{"compound": "NaScSi2O6", "space_group": "C2/c", "method": "DD-r2SCANH", "bandgap difference (lowest direct − fundamental, DD-r2SCANH) [eV]": 0.04}
{"compound": "Cs2AsF5", "space_group": "I4mm", "method": "DD-r2SCANH with spin-orbit coupling", "bandgap difference (lowest direct − fundamental, DD-r2SCANH) [eV]": 0.03}
{"compound": "BC2N", "space_group": "Pmm2", "method": "DD-r2SCANH", "bandgap difference (lowest direct − fundamental, DD-r2SCANH) [eV]": 0.23}
{"compound": "lithium azide", "space_group": "No. 166", "method": "DD-r2SCANH", "bandgap difference (lowest direct − fundamental, DD-r2SCANH) [eV]": 0.62}